| formula | space group | case | theory | remark | result |
|---|---|---|---|---|---|
| formation of H$_{2}$O and Ge(OH)$_{2}$(SiH$_{3}$)$_{2}$ from H$_{2}$O$_{2}$ and GeH(OH)(SiH$_{3}$)$_{2}$ in aqueous solution | - | undissociated species, c = 1 mol/L, pure H2O as implicit solvent only | LC-ωPBE-D3(BJ)/SMD//B3LYP-D4 | checked against only a few measurements | free-energy change ΔG from reactants to products at 25 °C -372.8 kJ/mol |
| pristine Mo(110) | - | reacted AlMe2Cl (split into C2H6Al (on Mo) and Cl (on Mo)), adsorption density 0.89 nm⁻² | r2SCAN on r2SCAN+rVV10 geometries | other products may be lower | work function of the adsorbate-covered surface 4.37 eV |
| reaction cyclo[C(CH3)N(CH3)SiN(CH3)]* → SiN(C(CH3)(NCH3))(CH3)* on Ru(10-11) | - | - | rev-vdW-DF2 | this method missed its lab check | forward activation barrier from the adsorbed reactant 0.17 eV |
| B4 ZnO | - | K on Zn's site, in its lowest form at each charge | DFT-HSE06 | not checked against measurements | ΔV$_{rel}$ (q = -1, E$_{F}$ = E$_{V}$) 12.3 Å^3; relaxation volume in charge state -1 with the Fermi level at the conduction band minimum 9.7 Å^3; slope of defect formation energy vs. (001) biaxial tensile strain, charge state -1, Fermi level at VBM -120 meV/%; strain derivative of the defect formation energy under uniaxial tension along [100], charge state -1, Fermi level at the VBM -34 meV/% |
| amorphous Ga-Zn-O with Ga:Zn = 5:1 | - | H atom (neighbours Ga at 1.55 Å (which has 4 O); nearest O at 2.36 and 2.46 Å) at interstitial H (charge -1; as H on metal; nearest metals Ga at 1.6 Å, Ga at 2.4 Å, Ga at 2.9 Å, Ga at 3.0 Å and Zn at 3.1 Å) | HSE06 on r2SCAN geometries | such values missed their lab check, which had only other elements; a learned potential made the glass; usually not the lowest form at this charge | C_Q(²H) 0.081 MHz; asymmetry η$_{Q}$ of the quadrupole coupling tensor 0.11 |
| clean (110) surface of RuAl | - | surface Ru atom (bonded to 6 Al and 4 Ru, and to 2 C and Co of the adsorbate; 0.3 Å above the adsorbate-free surface's top heavy atom) beside reacted CoCp2 (split into C10H8Co (on Ru) and 2 × H (on Ru)), adsorption density 1.00 nm⁻² | RPBE ΔSCF on r2SCAN+rVV10 geometries | its lab check passed, but had no case like this; its calibration, in a metal, may not carry over; other products may be lower | Ru 3d5/2 binding energy (referenced to the Fermi level, calibrated to one measured line) 279.17 eV |
| W (wolfram) | Im$\bar{3}$m | biaxial tension, ε$_{xx}$ = ε$_{yy}$, σ$_{zz}$ = 0, z ⊥ (110) | DFT-r2SCAN | - | W–W bond length (most elongated bond, biaxial strain ε = 0%) 2.743 Å; W–W bond length (most elongated bond, biaxial strain ε = 0.8%) 2.765 Å; W–W bond length (most elongated bond, biaxial strain ε = 2%) 2.797 Å; W–W bond length (most elongated bond, biaxial strain ε = 4%) 2.852 Å; W–W bond length (most elongated bond, biaxial strain ε = 6%) 2.907 Å; W–W bond length (most elongated bond, biaxial strain ε = 8%) 2.962 Å |
| NiSiY | Pnma | relaxed using the r2SCAN functional, b the shortest axis and c the longest | r2SCAN + SOC + Boltzmann transport with a constant mean free path | the same calculation in r2SCAN missed its lab check; so anisotropic that a polycrystal's value can lie far from the mean | apparent Hall density at T = 295 K based on the magnitude of the average R$_{H}$ 2.95 ×10²² cm⁻³; μ$_{H}$/λ at 295 K (mean free path λ in nm) 1.32 cm²/Vs |